First-principles data

DFT (r2SCAN) run on YMo₂ (Fd3̄m, cubic) finished: elastic constant (C11) = 198 GPa, elastic constant (C12) = 122 GPa, elastic constant (C44) = 49.9 GPa
DFT (r2SCAN) run on Bi₄FeS₇ (C2/m, monoclinic) finished: electron effective mass = 0.26 electron masses
r2SCAN+rVV10 run on La₅RhBi₂ (Pnma, orthorhombic) finished: nearest neighbours (La–Rh) = 2.83 Å, nearest neighbours (La–Bi) = 3.34 Å
r2SCAN+rVV10 shifted to the HSE06 gap run on La₃GaSe₆ (Cmc2₁, orthorhombic) finished: computed onset above band gap = 0.20 eV, onset of direct absorption at 10 per μm = 3.33 eV, direct absorption at 589 nm = 0.00 per μm, efficiency of an ideal solar cell 0.5 μm thick by direct absorption = 8.2 %
hybrid DFT (HSE06) run on Ag₃(AsF₆)I₂ (C2/m, monoclinic) finished: computed least direct gap = 2.82 eV, computed band gap with spin-orbit coupling = 2.80 eV, computed least direct gap with spin-orbit coupling = 2.80 eV
DFT (r2SCAN) run on FeNi2Ga3 (P4/mmm) finished: plasma frequency = 4.09 eV, rms Fermi velocity = 4.78 ×10⁵ m/s, resistivity times mean free path = 15.0 ×10⁻¹⁶ Ω m², lowest plasma frequency = 3.90 eV, highest plasma frequency = 4.43 eV, resistivity times mean free path along best axis = 13.9 ×10⁻¹⁶ Ω m²
r2SCAN+rVV10 run on Na₂TlBiBr₆ (R3, rhombohedral) finished: mean Bader charge (Na) = 0.88 e, mean Bader charge (Tl) = 0.70 e, mean Bader charge (Bi) = 1.54 e, mean Bader charge (Br) = -0.66 e
r2SCAN shifted to the HSE06 gap run on Sc₆UO₁₂ (R3̄, rhombohedral) finished: refractive index at long wavelengths = 2.06, electronic permittivity = 4.23, refractive index at 589 nm = 2.10, birefringence at long wavelengths = 0.051, birefringence at 589 nm = 0.055, Abbe number = 34
DFT (r2SCAN) run on Sr₈In (I4/mmm, tetragonal) finished: mean Bader basin volume (Sr) = 44.9 Å³, mean Bader basin volume (In) = 78.4 Å³
DFT (r2SCAN) run on HgAsP (P1, triclinic) finished: electron density of states mass = 0.63 m_e, effective density of conduction states at 300 K = 1.3e+19 per cm³, distance to the next conduction band = 0.76 eV, hole mass = 0.47 m_e, hole density of states mass = 1.2 m_e, effective density of valence states at 300 K = 3.2e+19 per cm³
r2SCAN+rVV10 run on CsRhNpS₃ (P2₁/m, monoclinic) finished: sizes of spin moments (with spin-orbit coupling, Rh) = 0.21 μB, sizes of spin moments (with spin-orbit coupling, Np) = 2.96 μB
r2SCAN+rVV10 run on RhTeI (C2/m) finished: nearest neighbours (Rh–Te) = 2.59 Å, nearest neighbours (Rh–I) = 2.78 Å